Simulation summary

- ReMn2GeC in P4/mmm, (100) surface: r2SCAN surface energy 1.08 J/m2